[PBEsol] Mn₂CrSn [F4̄3m] (remark: doubtful; without LO-TO splitting): highest optical phonon frequency at Γ = 260 cm^-1
[r2SCAN] Rb₂SrCd₂O₄ [C2/m] (remark: without LO-TO splitting): highest optical phonon frequency at Γ = 491 cm^-1
[r2SCAN] ordered In₀.₂₅Al₀.₇₅N [P3m1], uniaxial strain ∥ [0001]: +2%: ΔE vs. the undeformed cell = 4.720 meV/atom, σ (uniaxial, tension positive) = 6.702 GPa
[HSE06] ordered Sr₀.₅Ca₀.₅LaPd₂As₂ [C2/m]: DOS near EF (about ±0.4 eV) = 0.228 states/eV per atom, ΔH_mix relative to SrLaPd₂As₂ (P3̄m1) and CaLaPd₂As₂ (P3̄m1) = 4.716 meV/atom
[r2SCAN+D3(BJ)] AgCuCdSiSe₄ [I4̄], +3.6% strain along the [110] axis, no transverse cell relaxation: theoretical E_gap = 0.52 eV
[M08-HX] Al3As2Sb [Imm2], +1.5% biaxial strain in the (010) plane: theoretical E_gap = 3.66 eV
[TPSSh] Cs₂NaInI₄ [P2/m]: theoretical minimum direct band gap = 3.619 eV
[PBEsol] TiNi₆In [P4/mmm]: ΔHf = -0.31 eV/atom
[HSE06] Li3CeBi2 [P-3m1], +1.5% biaxial strain in the (10-10) plane: total magnetic moment per atom = 0.17 μB/atom
[vdW-DF3-opt2] HgZnSn2Bi4 [I-4]: DOS near EF (about ±0.2 eV) = 0.153 states/eV per atom
[PBEsol+D3(BJ)] β-GaN, +3% [110]/[001] shear strain: static k value = 10.3 [experiment: unstrained GaN (zincblende, F-43m): static permittivity 9.4 (300 K)]
[PBEsol] Mg2Rh3In [Cmmm], -2.25% uniaxial strain along [100]: lowest zone-centre optic mode frequency (negative when imaginary) = 87.18 cm^-1
[PBEsol] ScCu4Au [F-43m], on the lattice of ScNi4Au: DOS near EF (about ±0.2 eV) = 0.558 states/eV per atom
[r2SCAN+rVV10] TaSe₂ [R3̄m], +3.38% [11̄00]/[112̄0] shear strain: DOS near EF (about ±0.2 eV) = 0.534 states/eV per atom, Fermi-surface average of vF = 5.090 10⁵ m/s
[r2SCAN] YGaCO [R3̄m]: lowest zone-centre optic mode frequency (negative when imaginary) = 92.02 cm^-1, average high-frequency dielectric constant = 7.541, n∞ (orientational average) = 2.746
[PBEsol] ordered Mg₁.₅Zn₀.₅SiO₄ [Cm], uniaxial strain ∥ [001]: +1% (remark: without LO-TO splitting): highest optical phonon frequency at Γ = 843 cm^-1